Computed values

PBEsol gives AlAgY in No. 187 a formation energy of -0.45 eV/atom.
HSE06+D3(BJ) predicts that Zr₂HfSSe₅ in No. 156 (remark: doubtful: it includes the strain energy of another functional's geometry) has a formation energy of -1.58 eV/atom.
LDA gives Ti3P4 in Pnma (remark: doubtful: it includes the strain energy of another functional's geometry) a formation energy of -0.94 eV/atom.
SCAN predicts that ZnCuZrMg in No. 216 (remark: doubtful: it includes the strain energy of another functional's geometry) has a formation energy of -0.30 eV/atom.
LDA gives GaZn₂SrGe in No. 107 a formation energy of -0.44 eV/atom.
r2SCAN+rVV10+SOC gives SnNb₂Se₆ in No. 164 a formation energy of -0.75 eV/atom.
PBEsol predicts that W₂BiAuO₈ in No. 82 has a formation energy of -1.60 eV/atom.
PET-OMat-S (machine-learned potential) gives Al₂Ga₃InAs₆ in No. 156 a formation energy of -0.34 eV/atom.
optB88-vdW gives HfSSe in No. 164 (remark: doubtful: it includes the strain energy of another functional's geometry) a formation energy of -1.63 eV/atom.
r2SCAN+SOC predicts that Nb4Rh in I4/m has a formation energy of -0.22 eV/atom.
r2SCAN gives Zn₂CdS₃ in No. 44 a formation energy of -0.91 eV/atom.
HSE06 predicts that InTlCs₂Br₄ in No. 10 has a formation energy of -1.40 eV/atom.
RPA@r2SCAN predicts that CsNbO3 in R3m has a formation energy of -2.51 eV/atom.
r2SCAN predicts that Sr2AlNbO6 in Fm-3m has a formation energy of -3.35 eV/atom.
r2SCAN predicts that PdZrP in No. 189 has a formation energy of -1.15 eV/atom.
HSE06 gives GaY₂Si₂ in No. 71 a formation energy of -0.79 eV/atom.
rVV10 gives Ga₄Si₃GeTe₄ in No. 8 a formation energy of -0.19 eV/atom.
LDA gives Hf2SnSb3 in P-4m2 a formation energy of -0.41 eV/atom.
PBEsol predicts that Zn₄Se₃Te in No. 8 has a formation energy of -0.58 eV/atom.
PBEsol predicts that LaAg3In2 in Cmmm has a formation energy of -0.31 eV/atom.
PET-MAD-S 1.6+D3(BJ) (machine-learned potential) gives YHTeSe in No. 6 a formation energy of -1.15 eV/atom.
RPA@r2SCAN gives Be2Nb in P6/mmm a formation energy of -0.21 eV/atom. Measurements on Be2Nb (Fd-3m) find a formation enthalpy of -61.09 kJ/mol, or -0.2111 eV/atom (298.15 K).
rVV10 gives Sn₂TiS₃Se₃ in No. 156 a formation energy of -0.65 eV/atom.
PET-OMat-S (machine-learned potential) gives AlB4Sb5 in R3m a formation energy of 0.38 eV/atom.